## orthorhombic TaPo₂Te₃ (No. 63)
vdW-DF-cx results
formation energy: -0.12 eV/atom

## PbBi2MgTi2O9 (P3c1)
HSE06 results
net magnetic moment: 0.00 μB/atom

## ScRh2In (I4/mmm)
phonons alone in r2SCAN, at 300 K results
mean free path of electrons at 300 K in r2SCAN, with any correction for spin-orbit coupling: 21.3 nm
phonon-limited resistivity at 300 K: 16.22 μΩ cm

## tetragonal AgMg₂AlS₄ (No. 121)
HSE06 results
computed least direct gap: 3.76 eV

## triclinic Sr₈Bi₆PaSbO₂₄ (No. 2), wavelength: 580, thickness: 600, diameter: 10, bias: 0.5, gap: HSE06, bands: semilocal
HSE06, with r2SCAN's spin-orbit correction results
computed band gap in the photodiode: 1.30 eV

## orthorhombic BiSbCl₆ (No. 31)
r2SCAN results
bulk modulus: 8 GPa

## alpha-molybdenum(VI) oxide (No. 62)
r2SCAN+rVV10 results
lattice thermal conductivity in its best direction at 300 K by the Boltzmann equation in r2SCAN: 12.27 W/(m K)

## Bi4CuSnIr7Se11 (R3), temperature: 300
Boltzmann equation in r2SCAN+rVV10 results
mean lattice thermal conductivity at 300 K by the Boltzmann equation in r2SCAN: 0.75 W/(m K)
lattice thermal conductivity in its worst direction at 300 K by the Boltzmann equation in r2SCAN: 0.74 W/(m K)
ratio of the best direction's lattice thermal conductivity to the worst's at 300 K by the Boltzmann equation in r2SCAN: 1.03
mean width of the phonons, as a share of their frequency, at 300 K by the Boltzmann equation in r2SCAN: 4.87 %
share of the lattice thermal conductivity that is tunnelling between modes at 300 K by the Boltzmann equation in r2SCAN: 26.05 %

## hexagonal Ba(N₃)F (No. 194)
HSE06 results
computed least direct gap: 5.00 eV
computed band gap with spin-orbit coupling: 4.97 eV
density: 3.32 g/cm³
energy above competing phases: 109 meV/atom

## CdI2-type magnesium iodide (No. 164)
r2SCAN+rVV10 results
lattice thermal conductivity along a at 300 K by the Boltzmann equation in r2SCAN: 3.76 W/(m K)
lattice thermal conductivity along b at 300 K by the Boltzmann equation in r2SCAN: 3.76 W/(m K)
lattice thermal conductivity along c at 300 K by the Boltzmann equation in r2SCAN: 0.71 W/(m K)
free path beyond which half of the heat is carried at 300 K by the Boltzmann equation in r2SCAN: 17.0 nm
mean lattice thermal conductivity with one isotope of each element at 300 K by the Boltzmann equation in r2SCAN: 2.75 W/(m K)
share of the heat-carrying phonons' scattering that is by four-phonon collisions at 300 K by the Boltzmann equation in r2SCAN: 11.0 %

## YBeSi (P63/mmc), gap: HSE06, wavelength: 365, period: 100, width: 30, height: 150
Meep, on PBEsol results
wire-grid extinction ratio at 365 nm: 23.9 dB
wire-grid transmittance at 365 nm: 67 %

## orthorhombic BeGa₂O₄ (100) surface (No. 62)
r2SCAN results
surface energy: 1.64 J/m2

## pyrite-type CdSe₂ (No. 205), temperature: 300
r2SCAN+rVV10 results
lattice thermal conductivity in its best direction at 300 K by the Boltzmann equation in r2SCAN: 1.70 W/(m K)
mean lattice thermal conductivity with one isotope of each element at 300 K by the Boltzmann equation in r2SCAN: 1.71 W/(m K)
share of the heat-carrying phonons' scattering that is by four-phonon collisions at 300 K by the Boltzmann equation in r2SCAN: 11.6 %
free path beyond which half of the heat is carried at 300 K by the Boltzmann equation in r2SCAN: 25.1 nm
lattice thermal conductivity along a at 300 K by the Boltzmann equation in r2SCAN: 1.70 W/(m K)
lattice thermal conductivity along b at 300 K by the Boltzmann equation in r2SCAN: 1.70 W/(m K)

## rhombohedral Sc₃B₄Se (No. 166)
PBEsol results
net magnetic moment: 0.00 μB/atom

## monoclinic Ba₃Ta₂Nb₄Si₄O₂₆ (No. 8)
r2SCAN with the gap of HSE06, with independent particles results
film's extinction coefficient k at 193 nm: 1.03
film's refractive index n at 193 nm: 2.26

## trigonal BiRh₃S₆ (No. 163)
r2SCAN+rVV10 results
density: 5.68 g/cm³
energy above competing phases: 85 meV/atom
cohesive energy: 4.36 eV/atom

## tetragonal Ba₂Nb₅O₉ (No. 123)
r2SCAN+rVV10 results
bulk modulus: 200 GPa

## rhombohedral CsSr₂As (0001) surface (No. 166), another cut
r2SCAN+rVV10 results
surface energy: 0.22 J/m2

## CdZn2WN4 (Pmn21)
Meep, on r2SCAN with the gap of HSE06 results
wire-grid extinction ratio at 193 nm: 36.5 dB
wire-grid transmittance at 193 nm: 22 %

## tetragonal Hf₅N₄ (No. 87)
r2SCAN, intrinsic part, bands filled at 300 K results
spin Hall conductivity in r2SCAN: -518 ħ/e S/cm
spin Hall conductivity in r2SCAN with the spin along its own flow: 219 ħ/e S/cm

## cubic K₂TlSbTe₃ (No. 198)
PBEsol results
volume: 36.0 Å³/atom

## trigonal DyLuO₂S (No. 156)
r2SCAN results
bulk modulus: 134 GPa

## NiAl2O4 (Imma), temperature: 300, mass of: Al, mass: 69.7
Boltzmann equation in r2SCAN+U, with Al's mass set to 69.7 results
remark: without scattering by spins
lattice thermal conductivity along b at 300 K by the Boltzmann equation in r2SCAN+U, with one element's mass changed: 36.63 W/(m K)
lattice thermal conductivity along c at 300 K by the Boltzmann equation in r2SCAN+U, with one element's mass changed: 38.56 W/(m K)

## Sn4GePI (Fdd2)
r2SCANh results
volume: 30.2 Å³/atom